Computed values

amorphous gallium-zinc oxide (2:1 Ga:Zn), Ga atom (with a share of the trapped electrons; neighbours O at 1.87, 1.89 and 1.90 Å; nearest metal Ga at 2.63 Å; 1.45 Å from the defect) at an O vacancy (charge 0; the missing O was bonded to 3 Ga; nearest metals Ga at 1.4 Å, Ga at 1.6 Å, Ga at 2.0 Å, Zn at 3.4 Å and Ga at 3.5 Å); r2SCAN meta-GGA (remark: not checked against measurements; a learned potential made the glass; with the core hole its sign may differ); Ga 1s binding energy shift without final-state effects, relative to the Ga average in the defect-free film: 0.05 eV; initial-state Ga 1s core-level binding energy shift relative to the same atom in the defect-free structure: 0.19 eV
amorphous indium-gallium oxide (1:2 In:Ga), Ga atom (bonded to 4 O; 3.19 Å from the defect) at an O vacancy holding two H (charge +2; as one H on metal and a hydroxyl; the missing O was bonded to 2 In and 1 Ga; nearest metals Ga at 1.9 Å, In at 2.7 Å, Ga at 3.0 Å, Ga at 3.2 Å and In at 3.4 Å); r2SCAN meta-GGA (remark: not checked against measurements; a learned potential made the glass; without the cell's charged background, about 0.2 eV higher per unit of positive charge; with the core hole its sign may differ); Ga 1s binding energy shift without final-state effects, relative to the Ga average in the defect-free film: 0.33 eV; initial-state Ga 1s core-level binding energy shift relative to the same atom in the defect-free structure: -0.02 eV
amorphous indium-gallium oxide (1:5 In:Ga), Ga atom (bonded to 5 O; 3.41 Å from the defect) at interstitial H (charge -1; as a hydroxyl; nearest metals In at 2.5 Å, Ga at 2.6 Å, Ga at 2.6 Å, In at 3.0 Å and Ga at 3.2 Å); r2SCAN meta-GGA (remark: not checked against measurements; a learned potential made the glass; metals trap two of the electrons, and in HSE06 such forms are almost never as stable as charge +1; without the cell's charged background, about 0.2 eV higher per unit of positive charge; with the core hole its sign may differ); Ga 1s binding energy shift without final-state effects, relative to the Ga average in the defect-free film: 0.04 eV; initial-state Ga 1s core-level binding energy shift relative to the same atom in the defect-free structure: -0.13 eV
amorphous gallium-zinc oxide (1:2 Ga:Zn), Ga atom (bonded to 4 O; 3.61 Å from the defect) at interstitial H (charge -1; as H on metal; nearest metals Zn at 1.7 Å, Zn at 1.8 Å, Zn at 1.9 Å, Zn at 2.6 Å and Zn at 3.3 Å); r2SCAN meta-GGA (remark: not checked against measurements; a learned potential made the glass; usually not the lowest form at this charge; without the cell's charged background, about 0.2 eV higher per unit of positive charge; with the core hole its sign may differ); Ga 1s binding energy shift without final-state effects, relative to the Ga average in the defect-free film: -0.12 eV; initial-state Ga 1s core-level binding energy shift relative to the same atom in the defect-free structure: 0.07 eV
amorphous gallium-zinc oxide (5:1 Ga:Zn), Ga atom (bonded to 4 O; 3.75 Å from the defect) at interstitial H (charge -1; as a hydroxyl; nearest metals Ga at 2.3 Å, Zn at 2.4 Å, Ga at 2.6 Å, Ga at 3.1 Å and Zn at 3.2 Å); r2SCAN meta-GGA (remark: not checked against measurements; a learned potential made the glass; metals trap two of the electrons; without the cell's charged background, about 0.2 eV higher per unit of positive charge; with the core hole its sign may differ); Ga 1s binding energy shift without final-state effects, relative to the Ga average in the defect-free film: -0.11 eV; initial-state Ga 1s core-level binding energy shift relative to the same atom in the defect-free structure: -0.09 eV
amorphous In-Ga-Zn oxide (In:Ga:Zn = 1:4:1), Ga atom (bonded to 4 O; 3.56 Å from the defect) at interstitial H (charge +1; as a hydroxyl; nearest metals Ga at 2.4 Å, Ga at 2.6 Å, In at 2.6 Å, Zn at 2.8 Å and In at 3.3 Å); r2SCAN meta-GGA (remark: not checked against measurements; a learned potential made the glass; includes a lasting rearrangement of the glass; without the cell's charged background, about 0.2 eV higher per unit of positive charge; with the core hole its sign may differ); Ga 1s binding energy shift without final-state effects, relative to the Ga average in the defect-free film: -0.44 eV; initial-state Ga 1s core-level binding energy shift relative to the same atom in the defect-free structure: -0.13 eV